First-principles data

[MACE-MPA-0 (machine-learned potential)] Cu3HgS3Te in P3m1: modulus of rigidity (Hill average) = 14.70 GPa, polycrystalline Young's modulus (Hill) = 40.72 GPa, C11 = 79.06 GPa, C12 = 51.74 GPa, C13 = 44.98 GPa, C33 = 91.61 GPa
[HSE06] Sn3GeTe4 in P2/c, +3% uniaxial strain along [001], other dimensions held: calculated E_g = 0.4 eV
[SOGGA] Ag2F5OP in Imm2 (remark: doubtful): hole effective mass m_h* harmonically averaged over directions = 7.408 m_e
[r²SCAN] BaCaRh4In2 in P2/m, +2.4% biaxial strain in the (001) plane: calculated E_g = 0.0 eV
[GAM] Cs2InF5 in P4/mmm, -1.5% biaxial strain in the (001) plane: E_strained − E_unstrained = 1.491 meV atom⁻¹, mean in-plane stress σ_∥ (positive = tensile) = -0.498 GPa
[LDA] Al3CoIrNiZr3 in P-62c (remark: doubtful: it includes the strain energy of another functional's geometry): E_form = -0.7 eV/atom
[r²SCAN] Ge2S3Se, sheet, on the lattice of Sn2S3Se (remark: doubtful): electron effective mass = 0.37 m_e
[WC] spinel Fe2O4Ti in Fd-3m (remark: doubtful: it includes the strain energy of another functional's geometry): E_form = -1.8 eV/atom [lab value: formation enthalpy -1497.4 kJ/mol (ulvospinel, 298.15 K)]